* YAu2Zn5 (C2/m): N12 DOS within ~0.4 eV of EF 0.353 states/eV per atom
* face-centered cubic elemental rhodium, substitutional scandium, on 1 of 27 sublattice sites: PBEsol DOS within ~0.4 eV of EF 1.311 states/eV per atom
* L12 CrPt3 (Pm-3m), ruthenium-for-chromium substitution, on 1 of 8 sublattice sites: HSE06 DOS within ~0.4 eV of EF 0.660 states/eV per atom, spin polarisation in the vicinity of the Fermi level 27.38 %, maximum site-projected spin moment 3.637 μ_B
* Ti2GaC MAX phase, silicon-for-carbon substitution, 25% Si doping: PBEsol+SOC DOS within ~0.4 eV of EF 0.559 states/eV per atom